Simulation summary

optB88-vdW gives Al6 S7 (space group P21/m) (remark: doubtful: the gap is so narrow that the bands may be crossed or inverted) a computed E_gap of 0.13 eV.
PBEsol predicts that hexagonal Laves phase YOs2 has an average volume per atom of 17.5 A^3/atom.
LDA predicts that Al1 Ga1 O4 Zn1 (space group Imma) has a computed E_gap of 3.28 eV.
PBE+D3(BJ) predicts that As substituting for Se (site 3 of 4) in Zn4SSe3 (space group Cm) (8.33% As) has a computed widest band gap in the vicinity of the Fermi level of 1.256 eV and a computed energy gap between occupied and unoccupied states of 0.000 eV.
PBE gives a (10-10) film of Ru (about 9 Å thick, with Mo for the outermost Ru) an electronic density of states near the Fermi level (within about 0.2 eV) of 1.050 states/eV per atom.
MACE-MPA-0 (machine-learned potential) gives a neutral In monovacancy (V(In)) in Al1 In1 N2 (space group I-42d) (32-site supercell, all Δμ = 0 relative to the elemental phases) a defect formation energy of 5.41 eV.
PET-OMat-S (machine-learned potential) predicts that the In2 Ni1(100) surface (space group I4/mcm) (slab thickness = 9.5 Å) has a surface formation energy of 0.75 J/m^2.
PET-OMAD-S (machine-learned potential) predicts that the C2 Cr1 Mo3 N2(11-20) surface (space group P-6m2) (slab thickness = 4.2 Å) has a surface formation energy of 2.88 J/m^2.